* monoclinic intermetallic CoPt₂Ni (space group No. 10): GGA-PBEsol electronic density of states near the Fermi level (within about 0.2 eV) 1.243 states/eV per atom, avg. Fermi velocity v_F 3.000 10⁵ m/s, spin polarization near the Fermi level -68.52 %, Voigt–Reuss–Hill shear modulus 116.1 GPa, Young's modulus (Voigt–Reuss–Hill average) 302.2 GPa, maximum atom-resolved spin moment 1.921 μ_B
* orthorhombic intermetallic SrZnPd₄ (space group No. 65): r²SCAN electronic density of states near the Fermi level (within about 0.4 eV) 0.453 states/eV per atom, highest phonon frequency at q = 0 for the cell used in the calculation 229.2 cm^-1
* Mo3WN4 (space group P-6m2), +0.8% uniaxial strain along [11-20]: r²SCAN lowest zone-center optical phonon frequency (negative if imaginary) 116.8 cm^-1
* NiIn (space group P63/mmc): r²SCAN+rVV10 electronic density of states near the Fermi level (within about 0.4 eV) 0.539 states/eV per atom